Computed values

When the reaction Ir(EtCp)(cod)* → Ir(cyclo[CCH2CH2CHCHCH2CH2CH])(EtCp)* + H* on Ir(211) precovered with 7.7 CO per nm² (1.82 nm² cell, cod: 1,5-cyclooctadiene) is calculated with rev-vdW-DF2 (remark: the barrier may be too high, as the path starts above the reactants' lowest state), the breaking C-H bond distance at the TS is 1.65 angstrom, the TS imaginary mode frequency with a frozen slab (absolute value) is 687 cm^-1, the net atomic Bader charges summed over the adsorbate in the transition state is 0.63 e and the ZPE correction to the forward barrier is -0.15 eV.
When the surface step Rh(CH2CHCH2)(CO)2* + O* → Rh(CH2CHCH)(CO)2* + OH* on an Rh(111) slab carrying 7.9 preadsorbed O atoms per nm² (lateral cell area: 1.01 nm²) is calculated with rev-vdW-DF2 (remark: the layer rearranges into a higher form than its reference, and a lower one may exist; the search may have missed a lower arrangement of the layer), the breaking C-H bond distance at the TS is 1.34 angstrom, the length of the forming H-O bond in the transition state is 1.26 angstrom, the TS imaginary mode frequency with a frozen slab (absolute value) is 1300 cm^-1, the net atomic Bader charges summed over the adsorbate in the transition state is -0.35 e and the ZPE correction to the forward barrier is -0.16 eV.